formula  case  theory  remark  ΔE$_{r}$ (each adsorbed species calculated separately) [eV]
reaction Ru(PhEt)* → Ru* + PhEt* on Ru(10-11)  PhEt: ethylbenzene  r²SCAN+rVV10//rev-vdW-DF2  this method puts whole depositions too far uphill  -0.48
the reaction CHCHCCHCH* → CHCHC* + C2H2* on Mo(110)  -  r²SCAN+rVV10//rev-vdW-DF2  not checked against measurements  -0.89